Computed values

- ZrPd6Au2 (P42/mnm): r2SCAN permittivity at 633 nm (ε1) -2.0, permittivity at 633 nm (ε2) 24